DFT results

crystal & space group & system & method & remark & result & lab value \\
\hline
AlMg6O8 & Fm-3m & neutral O monovacancy (5-fold site), 60-atom supercell, referenced to the pure elements & r2SCAN meta-GGA & doubtful & formation enthalpy 0.28 eV & - \\
PtRhW & I4mm & (100) slab, 6.9 Å thick & DFT (PBEsol) & - & work function Φ 4.71 eV & - \\
Al2CaBa2P4 & C2/m & - & PET-MAD-S 1.6+D3(BJ) (machine-learned potential) & - & formation energy per atom -1.20 eV atom⁻¹ & - \\
Zr2BiNaO6 & C2/m & neutral Na interstitial, supercell of 30 atoms & HSE06 hybrid DFT & - & computed maximum gap around the Fermi energy 2.222 eV; computed E_LUMO − E_HOMO 1.528 eV; cell spin magnetic moment 1 μB; max. atomic spin moment ms 0.154 μB & - \\
NiPt7Cu & Imm2 & - & SevenNet-l3i5 (machine-learned potential) & - & modulus of rigidity (Hill average) 60.29 GPa; VRH Young's modulus 166.0 GPa; largest normal-mode wavenumber at the simulation cell's Brillouin-zone center 195.3 1/cm; formation energy referenced to the I4/mmm phases of Ni8Cu and Pt8Cu -11.45 meV per atom; ν_VRH 0.377; polycrystalline P-wave velocity 4.065 km/s & - \\
Pb2CsF5 & I4/mmm & (100) slab, 7.1 Å thick & r2SCAN meta-GGA & doubtful: the cell's symmetry or starting geometry may have kept it from a lower structure & computed bandgap energy 3.06 eV & - \\
B2NP & Pmc21 & (110) slab, 10.0 Å thick & WC & - & CBM depth below vacuum 4.18 eV & - \\
Ga6Pt4Ca & P-6m2 & substitutional Si on the Ga site (5-fold site), 1 in every 18 substituted & r2SCAN+SOC & - & D(E) averaged from about 0.4 eV below to about 0.4 eV above EF 0.344 states/eV per atom & - \\
MgBaO2 & P4/nmm & (100) slab, 9.8 Å thick & HISS & - & computed bandgap energy 4.33 eV & - \\
TiZrN & Pmmn & - & DFT-LDA & - & D(E) averaged from about 0.4 eV below to about 0.4 eV above EF 0.714 states/eV per atom & - \\
GaRuSr2 & R3m & neutral Sr monovacancy (site 1 of 2), supercell of 28 atoms & r2SCAN meta-GGA & - & mean radial displacement of the defect's first coordination shell (positive outward) -0.011 Å; largest displacement of a host atom 0.089 Å & - \\
HgCdMgS3 & Cm & neutral Hg monovacancy (site 2 of 2), 24-atom supercell, referenced to the pure elements & DFT (PBEsol) & doubtful & formation enthalpy 3.15 eV & - \\
Sr4AsPClBr & P2/m & - & DFT (PBEsol) & - & modulus of rigidity (Hill average) 19.71 GPa; VRH Young's modulus 49.08 GPa; largest normal-mode wavenumber at the simulation cell's Brillouin-zone center 240.9 1/cm; formation energy referenced to the P2/m phases of Sr4P2ClBr and Sr4As2ClBr -0.579 meV per atom; ν_VRH 0.245; polycrystalline P-wave velocity 3.874 km/s & - \\
Al2Ga4PSb5 & Cm & - & PET-OMAD-S (machine-learned potential) & - & cell volume per atom 27.3 Å³ per atom & - \\
In7Pt2Ca & Fmmm & - & vdW-DF2 & - & D(E) averaged from about 0.4 eV below to about 0.4 eV above EF 0.371 states/eV per atom & - \\
NiPdPtCo & I-4m2 & - & HSE06 hybrid DFT & - & computed bandgap energy 0.00 eV & - \\
SiO2 & C2/m & Ge substituting for O (site 8 of 8), 1 in 24 & HSE06 hybrid DFT & - & computed maximum gap around the Fermi energy 3.381 eV; computed E_LUMO − E_HOMO 3.381 eV & undoped SiO2 (quartz, P3121): band gap 9.0 eV (approximate) \\
Pd7NiB4 & Cm & - & r2SCAN meta-GGA & - & density 9.473 g/cm^3; average nearest-neighbor distance 2.065 Å; lattice parameter a 9.359 Å; b-axis lattice constant 6.252 Å; lattice parameter c 6.830 Å; conventional-cell β 132.0 ° & - \\
CrCuAl2 & P4/mmm & neutral Cr vacancy, 32-atom cell & HSE06 hybrid DFT & - & D(E) averaged from about 0.4 eV below to about 0.4 eV above EF 0.278 states/eV per atom; spin polarization around the Fermi energy 4.30 %; cell spin magnetic moment 20.29 μB; max. atomic spin moment ms 3.416 μB & - \\
IrY2Si2 & P4/mbm & (100) slab, 12.9 Å thick & SevenNet-0 (machine-learned potential) & - & γ_surf 1.13 J m⁻² & - \\
CrMgF6 & P312 & (11-20) slab, 12.0 Å thick & PET-OMat-S (machine-learned potential) & - & γ_surf 0.80 J m⁻² & - \\
AgRbCsSb & P21/m & neutral Cs monovacancy, supercell of 32 atoms & r2SCAN meta-GGA & - & cell spin magnetic moment 1 μB; max. atomic spin moment ms 0.079 μB & - \\
ZnCd4S3Se2 & Cm & (010) slab, 8.2 Å thick & HSE03 & - & E_vac − E_VBM 6.36 eV & - \\
SnAgNaBeSe4 & I-4 & - & r2SCAN meta-GGA & - & reciprocal of the direction-averaged inverse hole effective mass 1.017 m₀; formation energy referenced to the I-42m phases of BeAg2SnSe4 and BeNa2SnSe4 0.546 meV per atom & - \\